DFT results

aqueous-phase scission of the indium–oxygen bond in In(OH)F(H2O)-OIn(OH)2(H2O) (a molecular model for In2O3) by HF, 3 further explicit waters, etchant at 1 mol/L, a path on which the metal first binds the new group
functional: PBE0-D3(BJ)/SMD//B3LYP-D4
remark: this method missed its lab check; includes the metal's uptake of water; the metal may hold too few waters; forms with a further bridge, which can be much lower, were left out
Gibbs energy of the reactant complex relative to the separated reactants (25 °C): -56.5 kJ/mol
Gibbs energy of the first transition state relative to the separated reactants (In-F forms, 25 °C): -32.3 kJ/mol
Gibbs energy of the intermediate relative to the separated reactants (with the bond whole and a new group other than water on the metal, 25 °C): -78.2 kJ/mol
Gibbs energy of the second transition state relative to the separated reactants (In-O breaks, 25 °C): -41.0 kJ/mol
Gibbs energy of the product complex relative to the separated reactants (25 °C): -49.9 kJ/mol

Al [Fm-3m], cleavage fracture along a (111) sheet of F_i defects, 3.63 F per nm² or 1 per 4 primitive cells of the plane, neutral cell, cut between atomic planes 2.30 Å apart
functional: DFT (r2SCAN)
rigid separation energy (at a rigid opening of 0.25 Å): 0.063 J/m²
rigid separation energy (at a rigid opening of 0.45 Å): 0.165 J/m²
rigid separation energy (at a rigid opening of 0.5 Å): 0.192 J/m²
rigid separation energy (at a rigid opening of 0.65 Å): 0.273 J/m²
rigid separation energy (at a rigid opening of 0.9 Å): 0.402 J/m²
rigid separation energy (at a rigid opening of 1.4 Å): 0.618 J/m²